monoclinic C6 Cr1 Nb1 Ta4 (P2/m) | PBEsol+SOC | density of states within about 0.4 eV of the Fermi level: 0.378 states/eV per atom | largest spin moment on one atom: 1.940 μB | largest orbital moment on one atom, in size: 0.010 μB
orthorhombic Hf2 Ir6 Nb1 Sc3 (Cmmm) | r2SCAN+SOC | density of states within about 0.4 eV of the Fermi level: 0.621 states/eV per atom
orthorhombic hafnium diantimonide (Pnma) | r2SCAN | density of states within about 0.4 eV of the Fermi level: 0.210 states/eV per atom
tetragonal Al1 Co2 Sn1 (P4/mmm), P4/mmm ordering, 67% unlike pairs | PBEsol | density of states within about 0.4 eV of the Fermi level: 0.519 states/eV per atom | spin polarisation near the Fermi level: -1.55 % | largest spin moment on one atom: 0.642 μB
Sc2MnAgC (P4/mmm), +0.75% shear strain between [001] and [110] | r2SCAN | density of states within about 0.4 eV of the Fermi level: 0.478 states/eV per atom | largest spin moment on one atom: 3.367 μB | energy relative to the unstrained cell: 0.182 meV/atom | shear stress: 0.469 GPa
tetragonal Ge3 Mo5 (I4/mcm), +0.75% axial strain in the [001] direction | r2SCAN | density of states within about 0.4 eV of the Fermi level: 0.645 states/eV per atom | energy relative to the unstrained cell: 0.801 meV/atom | uniaxial stress, positive in tension: 2.207 GPa
orthorhombic F5 Sn1 V1 (Immm), NSP calculation | LDA | density of states within about 0.4 eV of the Fermi level: 0.920 states/eV per atom
hexagonal Mn1 Sc6 Se1 Te1 (P-62m) | HSE06 | density of states within about 0.4 eV of the Fermi level: 0.517 states/eV per atom | spin polarisation near the Fermi level: 19.69 % | largest spin moment on one atom: 3.754 μB
monoclinic Fe1 V10 (C2/m) | r2SCAN+rVV10 | density of states within about 0.4 eV of the Fermi level: 1.224 states/eV per atom
orthorhombic Al1 O4 Pt1 (Pmmm) | r2SCAN | density of states within about 0.4 eV of the Fermi level: 0.495 states/eV per atom | energy relative to the I41md order: 129.6 meV/atom
SbS3 (P-1), on the lattice of VS3 | HSE06+D3(BJ) | density of states within about 0.4 eV of the Fermi level: 0.233 states/eV per atom
orthorhombic Cd1 Pb1 Se3 Sn2 Te1 (Fmmm) | r2SCAN (remark: doubtful) | density of states within about 0.4 eV of the Fermi level: 0.090 states/eV per atom
monoclinic Mo2 Se5 Te3 V1 W1 (Pm), pressure: 4.5 GPa | rev-vdW-DF2 (remark: doubtful: the average over energy may be far from the value at the Fermi level itself, and can even change the other way) | density of states within about 0.4 eV of the Fermi level: 0.383 states/eV per atom
orthorhombic Fe1 Ga1 Ir2 Pd1 Ti2 Zn1 (I2<sub>1</sub>2<sub>1</sub>2<sub>1</sub>), -2.4% axial strain in the [100] direction | PBEsol | density of states within about 0.4 eV of the Fermi level: 0.378 states/eV per atom | spin polarisation near the Fermi level: -1.62 % | largest spin moment on one atom: 0.535 μB | energy relative to the unstrained cell: 5.731 meV/atom | uniaxial stress, positive in tension: -5.665 GPa
orthorhombic Cr1 Hf2 N5 Zr2 (Immm), magnetic moments reversed on every other (110) plane | r2SCAN (remark: doubtful: this method may have relaxed the cell to another structure than the given one) | density of states within about 0.4 eV of the Fermi level: 0.306 states/eV per atom | spin polarisation near the Fermi level: -1.50 % | largest spin moment on one atom: 3.061 μB | energy relative to the ferromagnetic start: 172.8 meV per Cr atom
cubic F6 Fe1 Nb1 (Fm-3m), magnetic moments reversed on every other (111) plane | PBEsol | density of states within about 0.4 eV of the Fermi level: 0.752 states/eV per atom | largest spin moment on one atom: 3.417 μB | energy relative to the ferromagnetic start: 123.3 meV per Fe atom